Compound & Symmetry & Case & Functional & Remark & Result \\
\hline
Ga2Al2GeO8 & C2/m & -1.2% uniaxial strain along [001] & DFT (PBE) & - & hole conductivity effective mass (directional harmonic mean) 3.735 m₀; E$_{strain}$ 1.164 meV/atom; uniaxial stress (tension positive) -2.667 GPa \\
rutile SnO$_2$ & P4$_2$/mnm & - & GLLB-SC & - & hole conductivity effective mass (directional harmonic mean) 1.692 m₀ \\
PbMg$_7$Se$_6$Te$_2$ & Amm2 & - & r2SCAN meta-GGA & - & hole conductivity effective mass (directional harmonic mean) 1.958 m₀ \\
NaHZnSiO$_4$ & P2$_1$2$_1$2$_1$ & (100) biaxial strain, ε$_∥$ = +2.25%, ε$_⊥$ = 0 & DFT (PBEsol) & doubtful & hole conductivity effective mass (directional harmonic mean) 3.156 m₀ \\
ordered AlSe$_{0.5}$S$_{0.5}$ & Pmn2$_1$ & - & WC & - & hole conductivity effective mass (directional harmonic mean) 0.971 m₀ \\
CuLiS & P6$_3$/mmc & ε$_{biax}$ = +3% in the (0001) plane & DFT (PBEsol) & - & hole conductivity effective mass (directional harmonic mean) 0.239 m₀ \\
Li2Si2O5 & Ccc2 & - & DFT (PBE) & doubtful & hole conductivity effective mass (directional harmonic mean) 3.550 m₀ \\
ordered In$_{0.25}$Ga$_{0.25}$Al$_{0.5}$N & P$\bar{4}$m2 & - & r2SCAN meta-GGA & - & hole conductivity effective mass (directional harmonic mean) 0.518 m₀ \\
ordered GaP$_{0.5}$As$_{0.5}$ & Pm & - & GLLB-SC & - & hole conductivity effective mass (directional harmonic mean) 0.195 m₀ \\
SnTiPb$_2$O$_6$ & P4mm & ε$_{biax}$ = +2.4% in the (110) plane & DFT (PBE) & - & hole conductivity effective mass (directional harmonic mean) 0.643 m₀ \\
NbInO$_2$S$_2$ & P2$_1$ & - & DFT (PBEsol) & - & hole conductivity effective mass (directional harmonic mean) 1.511 m₀; G$_{VRH}$ 37.83 GPa; Hill Young's modulus E$_H$ 96.57 GPa; Hill-averaged Poisson ratio 0.276; polycrystalline P-wave velocity 4.787 km/s \\
Ba3HfTi2O9 & Amm2 & +2% uniaxial strain along [001], other dimensions held & DFT (PBE) & doubtful & hole conductivity effective mass (directional harmonic mean) 1.666 m₀ \\